[DFT-HSE06] K2IrF6 (space group P-3m1), Cs substituting for K, 1 in 6: calculated widest gap in the density of states around E_F = 2.524 eV, calculated ε(lowest unoccupied) − ε(highest occupied) = 1.988 eV, total spin moment per cell = 3 μB, maximum site-projected spin moment = 0.797 μB
[DFT-HSE06] tetragonal silver indium sulfide, In-site Mo, 1 in every 8 substituted: calculated widest gap in the density of states around E_F = 0.539 eV, total spin moment per cell = 1.001 μB, maximum site-projected spin moment = 0.794 μB; vs measured: undoped AgInS2 (chalcopyrite, I-42d): band gap 1.9 eV
[DFT-HSE06] monoclinic Cd4ZnSe4Te (space group Cm, No. 8), neutral vacancy on the Se sublattice (site 2 of 4), 30 atoms per supercell: calculated widest gap in the density of states around E_F = 1.812 eV, calculated ε(lowest unoccupied) − ε(highest occupied) = 1.812 eV
[r2SCAN+D3(BJ)] monoclinic Ga4Al3As6Sb (space group Cm, No. 8), neutral vacancy on the Al sublattice (site 1 of 3), 56 atoms per supercell (remark: doubtful): calculated widest gap in the density of states around E_F = 0.497 eV